Computed values

OFR2 predicts that CuTi2V [P42/mmc, No. 131] (constrained to the Ti2VAu lattice) has a N(E) within ~0.2 eV of E_F of 0.986 states/eV per atom.

r2SCAN gives AsCa2Rh3 [R-3m, No. 166] (under biaxial strain of +1% in the (0001) plane) a N(E) within ~0.2 eV of E_F of 0.493 states/eV per atom, an elastic strain energy of 2.356 meV/atom and a mean biaxial stress (tension positive) of 2.070 GPa.

r2SCAN+rVV10 gives B19 IrW (under biaxial strain of -0.75% in the (010) plane) a N(E) within ~0.2 eV of E_F of 0.578 states/eV per atom, an average band velocity magnitude at E_F of 6.085 10⁵ m/s, an elastic strain energy of 4.263 meV/atom and a mean biaxial stress (tension positive) of -6.158 GPa.

PBEsol predicts that alpha-tungsten diphosphide (+3.6% [100]/[010] shear strain) has a N(E) within ~0.2 eV of E_F of 0.273 states/eV per atom, a free-carrier plasma energy averaged over all directions of 2.786 eV, a direction-averaged resistivity scaling figure of merit (ρ_0λ) of 28.48 10⁻¹⁶ Ω m², an elastic strain energy of 6.981 meV/atom and a shear stress τ of 4.311 GPa.